Simulation summary

Formula; Symmetry; System; Theory; Remark; Result; experiment
SrFeRhAs2; I-4m2; neutral Rh-on-Fe antisite, 25-atom cell; DFT-HSE06; -; density of electronic states g(E) within roughly 0.4 eV on either side of the Fermi level 0.304 states/eV per atom; -
Hf6PdGa2; No. 189; (10-10) slab, 6.7 Å film; DFT-r2SCAN; -; "mean nearest-neighbour (NN) spacing 2.804 Å; slab thickness between the outermost nuclei 5.291 Å; shortest nearest-neighbor distance 2.716 Å"; -
BiInSb2Te6; -; Br_Te (next to 1 In and 2 Sb) in a sheet, 1 in 12; DFT-r2SCAN; -; "unit cell dimension a 4.323 Å; cell parameter along the b axis 7.524 Å; out-of-plane distance between the outermost atoms 7.350 Å; mean distance between the dopant and its 3 nearest neighbours 3.053 Å; ΔA_atom/A_atom 1.105 %"; -
BaMg; -; slab model of the (101) surface, about 12 Å thick, with La for the outermost Ba; HSEsol+SOC; -; calculated bandgap 0.0 eV; -
SnGe3RuP4; No. 1; -; DFT-PBEsol; -; E_f -0.2 eV/atom; -
Zr3Zn4In2; No. 12; -; DFT (LDA); doubtful: it includes the strain energy of another functional's geometry; E_f -0.3 eV/atom; -
TiNb2WC2; No. 6; V_C^× (next to 2 Nb, 1 Ti and 3 W), 24-atom cell; DFT-r2SCAN; -; "mean radial shift ⟨Δr⟩ of the defect's first neighbours (negative if inward) -0.029 Å; greatest distance moved by any host atom 0.133 Å"; -
Ti5PdSb2; No. 140; -; DFT-r2SCAN; -; "unit cell dimension a 10.45 Å; cell parameter along the c axis 5.204 Å; calculated density 6.883 g cm⁻³; mean nearest-neighbour (NN) spacing 2.705 Å; shortest nearest-neighbor distance 2.602 Å"; -
Co2Pd3Ni3; No. 8; Al_Pd (next to 4 Co, 5 Ni and 3 Pd), 1 in 9; DFT-PBEsol; -; substitution energy E_sub -1.7 eV; -
rock-salt GaTe; Fm-3m; P substituting for Te, 1 in 16; DFT-PBEsol; -; density of electronic states g(E) within roughly 0.4 eV on either side of the Fermi level 0.362 states/eV per atom; -
In8N5P3; No. 6; -; DFT-PBEsol; -; density of electronic states g(E) within roughly 0.4 eV on either side of the Fermi level 0.082 states/eV per atom; -
AgCu2BiF8; I422; neutral Ag-on-Cu antisite, 24-atom cell; DFT-r2SCAN; doubtful; total spin magnetic moment of the cell 2 μB; -
Cr2Rh3; No. 139; -; DFT-HSE06; -; calculated bandgap 0.0 eV; -
WAlO4; No. 65; (100) slab, 9.5 Å film; DFT-PBEsol; -; density of electronic states g(E) within roughly 0.2 eV on either side of the Fermi level 0.327 states/eV per atom; -
Y2Sc4O9; No. 8; S_O (site 7 of 9), 5.56% S; HSE12s; -; "calculated maximum gap around the Fermi energy 4.775 eV; calculated energy gap between occupied and unoccupied states 4.775 eV"; -
Ti; No. 166; -; DFT-HSE06; -; calculated bandgap 0.0 eV; Ti (P63/mmc): band gap 0 eV (a metal, no gap)